| formula | case | theory | remark | thermodynamic energy threshold E$_{thr}$ at 0 K [eV] |
|---|---|---|---|---|
| gas-phase dissociative electron attachment e⁻ + PH2Et → PH2 + C2H5⁻ | - | r²SCAN-D4//ωB97X-D3(BJ) | not checked against measurements | 3.08 |
| dissociative electron ionisation of an isolated OsO$_{2}$Cl$_{2}$ molecule into OsOCl$_{2}$⁺, atomic oxygen and 2 outgoing electrons | - | B2GP-PLYP-D3(BJ)//ωB97X-D3(BJ) | not checked against measurements | 14.04 |
| gas-phase dissociative electron attachment e⁻ + BMeBr → BMe + Br⁻ | - | r²SCAN-D4//ωB97X-D3(BJ) | not checked against measurements | 0.44 |
| gas-phase ion-pair formation e⁻ + AlH(NMe2)2 → Al(NMe2)2⁺ + H⁻ + e⁻ | - | CCSD(T)//ωB97X-D3(BJ) | not checked against measurements | 9.26 |
| gas-phase dissociative ionization e⁻ + MoCpCl(CO)3 → MoCl(CO)3⁺ + Cp + 2 e⁻ | - | ωB97M-V//ωB97X-D3(BJ) | not checked against measurements | 11.59 |
| the gas-phase dissociative ionization e⁻ + YCl2(SH) → YCl2⁺ + SH + 2 e⁻ | - | r²SCAN-D4//ωB97X-D3(BJ) | not checked against measurements | 10.52 |
| gas-phase ion-pair formation e⁻ + NC4H8 → C4H7N⁺ (SMILES C1=NCCC1) + H⁻ + e⁻ | parent molecule: the neutral radical of the pyrrolidino ligand | ωB97M-V//ωB97X-D3(BJ) | not checked against measurements | 9.64 |
| reaction PtCl2(CO)2(g) + e⁻ → PtCl(CO)2⁻(g) + Cl(g) | - | r²SCAN-D4//ωB97X-D3(BJ) | not checked against measurements | 0.23 |
| dissociative electron ionisation of an isolated TiFCl$_{2}$ molecule into TiFCl⁺, atomic chlorine and 2 outgoing electrons | - | B2GP-PLYP-D3(BJ)//ωB97X-D3(BJ) | not checked against measurements | 12.64 |
| electron ionization of gaseous Rh(CO)(PH$_{3}$) with neutral loss of Rh(PH$_{3}$) to leave CO⁺ and 2 free electrons | - | B2GP-PLYP-D3(BJ)//ωB97X-D3(BJ) | not checked against measurements | 15.89 |
| gas-phase negative ion formation via e⁻ + GeHBr$_{2}$ → GeHBr⁻ + Br | - | CCSD(T)//ωB97X-D3(BJ) | not checked against measurements | 0.55 |
| gas-phase dissociative electron attachment e⁻ + BF3(OMe2) → BF2(OMe2) + F⁻ | - | ωB97M-V//ωB97X-D3(BJ) | not checked against measurements | 4.15 |
| the gas-phase ion-pair formation e⁻ + Ru(OH)4 → Ru(OH)3⁺ + OH⁻ + e⁻ | - | PBE0-D3(BJ)//ωB97X-D3(BJ) | not checked against measurements | 9.59 |
| gas-phase dissociative ionization e⁻ + MoCp(CO)(NO) → MoCp(CO)⁺ + NO + 2 e⁻ | - | B2GP-PLYP-D3(BJ)//ωB97X-D3(BJ) | not checked against measurements | 10.38 |
| electron ionization of gaseous Ge(SH)$_{3}$ with neutral loss of Ge(SH)$_{2}$ to leave SH⁺ and 2 free electrons | - | ωB97M-V//ωB97X-D3(BJ) | not checked against measurements | 11.67 |
| the gas-phase dissociative electron attachment e⁻ + CuCp(OH) → Cu(OH) + Cp⁻ | - | PBE0-D3(BJ)//ωB97X-D3(BJ) | not checked against measurements; the double hybrid and the other functionals disagree | 0.46 |
| the gas-phase dissociative ionization e⁻ + WO2F2 → WO2F + F⁺ + 2 e⁻ | - | r²SCAN-D4//ωB97X-D3(BJ) | not checked against measurements | 23.71 |
| the gas-phase dissociative electron attachment e⁻ + ZnFBr → ZnBr⁻ + F | - | r²SCAN-D4//ωB97X-D3(BJ) | not checked against measurements | 2.96 |
| the gas-phase dissociative ionization e⁻ + GeH2I2 → GeHI2⁺ + H + 2 e⁻ | - | B2GP-PLYP-D3(BJ)//ωB97X-D3(BJ) | not checked against measurements | 10.66 |
| gas-phase dissociative electron attachment e⁻ + Al(NEt2) → Al + NEt2⁻ | - | ωB97M-V//ωB97X-D3(BJ) | not checked against measurements | 3.08 |
| the gas-phase ion-pair formation e⁻ + InMe2(iPr) → InMe2⁻ + iPr⁺ + e⁻ | - | CCSD(T)//ωB97X-D3(BJ) | not checked against measurements | 8.45 |
| electron ionization of gaseous RuF(CO)$_{3}$ with neutral loss of RuF(CO)$_{2}$ to leave CO⁺ and 2 free electrons | - | CCSD(T)//ωB97X-D3(BJ) | not checked against measurements | 15.03 |
| electron ionization of gaseous CF$_{3}$NF$_{2}$ with neutral loss of CF$_{3}$ to leave NF$_{2}$⁺ and 2 free electrons | parent molecule: pentafluoromethylamine | B2GP-PLYP-D3(BJ)//ωB97X-D3(BJ) | this method's mean absolute error is over its lab check's limit | 14.22 |
| the gas-phase ion-pair formation e⁻ + YF2 → YF⁺ + F⁻ + e⁻ | - | ωB97M-V//ωB97X-D3(BJ) | not checked against measurements | 9.53 |
| the gas-phase dissociative ionization e⁻ + CoCl(tmeda) → CoCl + tmeda⁺ + 2 e⁻ | tmeda: tetramethylethylenediamine | PBE0-D3(BJ)//ωB97X-D3(BJ) | not checked against measurements; the double hybrid and the other functionals disagree | 8.94 |
| electron ionization of gaseous Se(NCO)$_{2}$ with neutral loss of Se(NCO) to leave NCO⁺ and 2 free electrons | - | CCSD(T)//ωB97X-D3(BJ) | not checked against measurements | 14.19 |
| dissociative electron ionisation of an isolated HONO molecule into N(OH)⁺, atomic oxygen and 2 outgoing electrons | parent molecule: nitrous acid | CCSD(T)//ωB97X-D3(BJ) | - | 15.19 |
| gas-phase dissociative ionization e⁻ + SnCl2(PMe3) → SnCl(PMe3)⁺ + Cl + 2 e⁻ | - | r²SCAN-D4//ωB97X-D3(BJ) | not checked against measurements | 9.99 |
| the gas-phase dissociative electron attachment e⁻ + Ir(acac) → Ir + acac⁻ | acac: acetylacetonato | B2GP-PLYP-D3(BJ)//ωB97X-D3(BJ) | not checked against measurements; includes a large, rough spin-orbit shift | 0.56 |
| the gas-phase dissociative ionization e⁻ + HfO(OH) → Hf(OH)⁺ + O + 2 e⁻ | - | PBE0-D3(BJ)//ωB97X-D3(BJ) | not checked against measurements | 13.82 |
| the gas-phase dissociative ionization e⁻ + Ge(NHMe)(NEtMe) → Ge(NHMe) + NEtMe⁺ (rearranged) + 2 e⁻ | - | ωB97M-V//ωB97X-D3(BJ) | not checked against measurements | 8.19 |
| gas-phase dissociative electron attachment e⁻ + SiEt3Cl → SiEt2Cl + C2H5⁻ | - | ωB97M-V//ωB97X-D3(BJ) | not checked against measurements | 4.11 |